Computed values

## InLi2I3 in Cmcm
r2SCAN with the gap of HSE06, with independent particles results
193 nm k value of the film: 0.93
index of refraction of the film at 193 nm: 1.46

## Ca2Ba3Ge2N6 in C2/m
r2SCAN with the gap of HSE06, with independent particles results
193 nm k value of the film: 1.22
index of refraction of the film at 193 nm: 2.28

## AlIrTa in Cmcm
r2SCAN, with independent particles results
193 nm k value of the film: 1.99
index of refraction of the film at 193 nm: 2.07
film thickness required to reach an optical density of 3 at 193 nm: 53 nm

## NaGeN in P63mc
r2SCAN with the gap of HSE06, with independent particles results
193 nm k value of the film: 1.74
index of refraction of the film at 193 nm: 2.45